Computed values

According to DFT-r2SCAN, cubic ZnFe₄V [F4̄3m] has a plasma frequency of 3.66 eV, a root mean square (RMS) electron velocity on the Fermi surface of 4.44 ×10⁵ m/s, a product of electrical resistivity ρ and carrier mean free path λ of 17.9 ×10⁻¹⁶ Ω m² and a current spin polarization of 58 %.

According to DFT-r2SCAN, monoclinic OsAcNa₂O₆ [P2₁/c] has a plasma frequency of 1.19 eV, a root mean square (RMS) electron velocity on the Fermi surface of 1.47 ×10⁵ m/s, a product of electrical resistivity ρ and carrier mean free path λ of 56.9 ×10⁻¹⁶ Ω m², a minimum plasma frequency of 1.09 eV, a maximum Drude plasma frequency of 1.28 eV and a ρλ product along the best axis of 52.4 ×10⁻¹⁶ Ω m².

According to DFT-r2SCAN, trigonal Al₃Zn₆Ag [P3̄m1] has a plasma frequency of 8.22 eV, a root mean square (RMS) electron velocity on the Fermi surface of 12.3 ×10⁵ m/s, a product of electrical resistivity ρ and carrier mean free path λ of 9.46 ×10⁻¹⁶ Ω m², a minimum plasma frequency of 7.45 eV, a maximum Drude plasma frequency of 8.57 eV and a ρλ product along the best axis of 8.88 ×10⁻¹⁶ Ω m².

According to DFT-r2SCAN, tetragonal Al₄ZnRu₃ [P4/mmm] has a plasma frequency of 4.51 eV, a root mean square (RMS) electron velocity on the Fermi surface of 6.23 ×10⁵ m/s, a product of electrical resistivity ρ and carrier mean free path λ of 15.8 ×10⁻¹⁶ Ω m², a minimum plasma frequency of 3.42 eV, a maximum Drude plasma frequency of 4.97 eV and a ρλ product along the best axis of 13.4 ×10⁻¹⁶ Ω m².

According to DFT-r2SCAN, orthorhombic InCuTi [Cmcm] has a plasma frequency of 2.59 eV, a root mean square (RMS) electron velocity on the Fermi surface of 3.00 ×10⁵ m/s, a product of electrical resistivity ρ and carrier mean free path λ of 24.0 ×10⁻¹⁶ Ω m², a minimum plasma frequency of 1.97 eV, a maximum Drude plasma frequency of 3.30 eV and a ρλ product along the best axis of 15.7 ×10⁻¹⁶ Ω m².

At the DFT-r2SCAN level, monoclinic Mn₂VAs₄ [C2/m] shows a plasma frequency of 2.83 eV, a root mean square (RMS) electron velocity on the Fermi surface of 4.42 ×10⁵ m/s, a product of electrical resistivity ρ and carrier mean free path λ of 28.2 ×10⁻¹⁶ Ω m², a minimum plasma frequency of 1.47 eV, a maximum Drude plasma frequency of 3.65 eV and a ρλ product along the best axis of 16.6 ×10⁻¹⁶ Ω m².

According to DFT-r2SCAN, tetragonal Zn₈Ni₄Zr [I4/mmm] has a plasma frequency of 3.88 eV, a root mean square (RMS) electron velocity on the Fermi surface of 3.75 ×10⁵ m/s, a product of electrical resistivity ρ and carrier mean free path λ of 13.4 ×10⁻¹⁶ Ω m², a minimum plasma frequency of 3.45 eV, a maximum Drude plasma frequency of 4.07 eV and a ρλ product along the best axis of 12.5 ×10⁻¹⁶ Ω m².

At the DFT-r2SCAN level, RuAgZn2 [P4/mmm] shows a plasma frequency of 4.61 eV, a root mean square (RMS) electron velocity on the Fermi surface of 5.64 ×10⁵ m/s, a product of electrical resistivity ρ and carrier mean free path λ of 13.9 ×10⁻¹⁶ Ω m², a minimum plasma frequency of 3.84 eV, a maximum Drude plasma frequency of 4.94 eV and a ρλ product along the best axis of 12.0 ×10⁻¹⁶ Ω m².